First-principles data

We ran rev-vdW-DF2 on SbSiSe (space group P4/nmm) and found that its density of states N(E) averaged over approximately E_F ± 0.2 eV is 0.559 states/eV per atom.
We ran evGW0@r2SCAN on RbPbBi (space group P6_3mc) (under biaxial strain of +3% in the (11-20) plane) and found that its calculated VBM–CBM gap is 0.38 eV.
When CuCo2Sn2 (space group Pmma) is calculated with WC, the density of states N(E) averaged over approximately E_F ± 0.2 eV is 0.679 states/eV per atom, the near-E_F spin polarization is -16.23 % and the maximum site-projected spin moment is 0.310 μB.
We ran GGA-PBEsol on RbK2Cu3Sb2 (space group R-3m) and found that its ΔE_f is -0.18 eV per atom.
We ran HSE on Zr4FeNiSb2 (space group Pm) and found that its density of states N(E) averaged over approximately E_F ± 0.2 eV is 0.531 states/eV per atom.
When CrRu2ZnN (space group P4/mmm) is calculated with GAM, the density of states N(E) averaged over approximately E_F ± 0.2 eV is 0.521 states/eV per atom, the near-E_F spin polarization is 40.79 %, the polycrystalline shear modulus in the Voigt-Reuss-Hill approximation is 116.2 GPa, the polycrystalline Young's modulus (Hill) is 285.8 GPa, the C11 is 362.5 GPa and the C12 is 107.5 GPa.
When AlB2-type PuB2 (space group P6/mmm) is calculated with v2-sregTM (remark: not the ground state), the density of states N(E) averaged over approximately E_F ± 0.2 eV is 1.067 states/eV per atom, the average band velocity magnitude at E_F is 2.064 10⁵ m/s, the near-E_F spin polarization is 59.53 % and the maximum site-projected spin moment is 3.904 μB.
When ZrFeC2 (space group P4/nmm) is calculated with HSE03 (remark: doubtful: a missing or small moment may come from starting with too little spin, or none), the density of states N(E) averaged over approximately E_F ± 0.2 eV is 0.249 states/eV per atom.